Crystal & Symmetry & System & Method & Remark & Result \\
\hline
Pt (platinum) & Fm-3m & S adatom on the (111) surface, (557) vicinal, no reconstruction, ⟨110⟩/{100} steps, terrace width 13.6 Å, S at step sites 8.3 Å apart along the edge, coordination: 1 Pt_edge & GGA-PBEsol & - & Δz above the unrelaxed step-edge atoms 1.73 Å; signed horizontal distance from the ideal, unrelaxed step edge (downhill positive) 0.85 Å; minimum S-Pt distance 2.10 Å \\
rutile stannic oxide & P4$_{2}$/mnm & Sc substituting for Sn ($\mathrm{Sc_{Sn}}$) & r2SCAN with HSE06 band edges + a polaron self-interaction correction & this method missed its lab check on levels & zero-phonon line for electron capture in charge state 0 1.99 eV; relaxation energy E$_{rel}$ (electron capture, initial charge 0) 1.03 eV; ⟨ħω⟩ (e⁻ capture, initial q = 0) 52 meV; Huang–Rhys factor (lower bound) for electron capture in the 0 charge state 19.7; classical activation energy for non-radiative electron capture by a centre of charge 0 0.22 eV; 300 K emission peak width (FWHM) for capture of a CBM electron by the 0 charge state 0.62 eV \\
clean (0001) surface of ruthenium & - & reaction [C7H5O]* + Ru(tmm)(CO)3 → [C7H5O]Ru(tmm)(CO)2* + CO (Ru(tmm)(CO)3 = tricarbonyl(trimethylenemethane)ruthenium) at a full inhibitor layer of benzaldehyde (bound by benzaldehyde → C7H5O* + ½ H2; 2.5 per nm²), less one molecule per cell,, 1.57 nm² supercell & r2SCAN+rVV10 & - & transition-state Bader charge of the reacting O atom -1.15 e; transition-state Bader charge of the reacting Ru atom 0.89 e; transition-state Bader charge of the reacting C atom 1.08 e \\
amorphous InGaZnO4 (cooled at 270 K/ps) & - & O atom (bonded to 1 In and 2 Ga; 3.15 Å from the defect) at an O vacancy (charge +2; the missing O was bonded to 1 In, 1 Ga and 1 Zn; nearest metals Ga at 1.7 Å, Zn at 2.4 Å, In at 2.9 Å, Zn at 3.1 Å and In at 3.6 Å) & HSE06 on r2SCAN geometries & such values missed their lab check; a learned potential made the glass; the structure isn't a minimum in HSE06 & NQCC C_Q for ¹⁷O 5.57 MHz \\
[Y(C$_{6}$H$_{4}$O$_{2}$)(H$_{2}$O)$_{6}$]⁺(aq) & - & square antiprismatic, singlet, ligand bound by 2 phenolic O; ligand, in any protonation state: catecholate & B3LYP-D4/C-PCM with 12 explicit outer waters & - & mean bond length from Y to the ligand's phenolic O 2.316 Å; average Y–O distance to the coordinated water molecules 2.442 Å; number of H-bonds donated by the solute to the outer waters 11; number of HOH···solute hydrogen bonds from the outer waters 6 \\
CaIrSn$_{2}$ & Cmcm & r2SCAN-relaxed structure, a < c < b & LAK + Boltzmann transport with a constant mean free path & the same calculation in r2SCAN missed its lab check & apparent Hall density at T = 295 K based on the magnitude of the average R$_{H}$ 1.73 ×10²² cm⁻³; Hall mobility per nm of mean free path at 295 K 1.74 cm² V⁻¹ s⁻¹ \\
bare (110) surface of rutile TiO$_{2}$ & - & reaction Ti(CH3COO)* + CH3COOH(g) → Ti(CH3COO)2* + H* (on O) at a top Ti atom (originally bonded to 5 O), 1.15 nm² surface cell & RPBE//r2SCAN+rVV10 & not checked against measurements; a state may be metastable; sensitive to the slab's thickness & energy change on ligand uptake 0.42 eV \\
gaseous BMe2(NSi2H6) & - & NSi2H6: disilylamido & PBE0-D3(BJ) & - & molecular dipole moment 0.43 D; HOMO level -8.01 eV; computed E$_{LUMO}$ − E$_{HOMO}$ 7.73 eV; ZPVE 354.9 kJ/mol; S⦵(298 K) 407 J/(mol K); strongest IR band position (harmonic) 1342 cm-1 \\
free-standing ZrO$_{2}$ slab (parent phase: polar orthorhombic Pca21, orientation: (111), cation layers: 5) & - & polar along c, 1 × (2 N in place of 3 O) on each face of the 46 Å² cell & r2SCAN+rVV10 & not checked against measurements; it may have no barrier to the lower form; only metastable & cation layer 1–2 spacing (numbering from the +P face) 2.939 Å; cation layer 2–3 spacing (numbering from the +P face) 3.030 Å; cation layer 3–4 spacing (numbering from the +P face) 3.031 Å; cation layer 4–5 spacing (numbering from the +P face) 2.893 Å \\
gaseous MoHF3 & - & name: trifluorohydridomolybdenum & r2SCAN-D4//ωB97X-D3(BJ) & the singlet is spin-contaminated, so the true gap is probably about twice this & electronic energy of the singlet state with respect to the triplet state 0.44 eV \\
polar orthorhombic (Pca21) Hf$_{0.5}$Zr$_{0.5}$O$_{2}$ with Sc on 6.25% of the cation sites and compensating vacancies on 1.56% of the O sites & - & epitaxially strained to the (001) plane of the polar phase at 0% biaxial strain, in its own lowest-energy orientation, single Hf$_{15}$Zr$_{15}$Sc$_{2}$O$_{63}$ SQS & DFT-LDA & not checked against measurements & energy difference from the polar Pca2_1 film, E − E$_{film}$(Pca2_1) 0.0 meV per formula unit \\
a shorted capacitor of wurtzite AlN (0001) between RhAl(110) electrodes & - & 8 cation planes thick, CsCl-type RhAl strained to fit the film, abrupt single-domain model & r2SCAN+rVV10 & not checked against measurements & average out-of-plane polar cation–anion displacement in the bulk 0.59 Å \\
step in which adsorbed CH$_{3}$CH$_{2}$C(O)CHCHC and adsorbed O react to give adsorbed CH$_{3}$CHC(O)CHCHC and adsorbed OH on Rh(211) & - & - & harmonic transition-state theory on RPBE//rev-vdW-DF2 & - & log₁₀(k$_{1}$/s⁻¹), forward step, per site with θ = 1 for each adsorbed reactant, T = 200 °C 4.6; log₁₀(k$_{1}$/s⁻¹), forward step, per site with θ = 1 for each adsorbed reactant, T = 300 °C 6.2; log₁₀(k$_{1}$/s⁻¹), forward step, per site with θ = 1 for each adsorbed reactant, T = 400 °C 7.3; log10 of the backward rate constant in site⁻¹ s⁻¹ at 300 °C and unit coverages 3.7 \\
the gas-phase dissociative electron attachment e⁻ + ReO2(NMe2) → ReO(NMe2)⁻ + O & - & - & ωB97M-V//ωB97X-D3(BJ) & not checked against measurements & E$_{th}$ (thermochemical, 0 K) 5.87 eV \\
monoclinic hafnia & - & C–H complex ($\mathrm{C_{O}}$–$\mathrm{H_{i}}$), 3-fold Hf-coordinated O site, mean distance 2.08 Å, total magnetic moment 1 μB for q = +2 and 0 μB for q = +1 & HSE06 + one-dimensional multiphonon theory & it has rearranged away from the named sites; one charge is never the lowest (negative U); other routes probably dominate; such values missed their lab check badly, and real capture can be far faster & direct nonradiative multiphonon electron capture cross section at room temperature, initial charge state +2 9.3e-24 cm²; direct nonradiative multiphonon electron capture cross section at T = 450 K, initial charge state +2 1.6e-22 cm²; direct multiphonon rate coefficient for electron capture at room temperature into the defect with initial charge q = +2 8.7e-17 cm³/s; E$_{σ}$ for electron capture near 300 K, initial charge state q = +2 0.15 eV \\
the gas-phase dissociation SiH(OH)3 → SiH(OH)2 + OH & - & - & r2SCAN-D4//ωB97X-D3(BJ) & not checked against measurements & BDE(0 K) 5.54 eV \\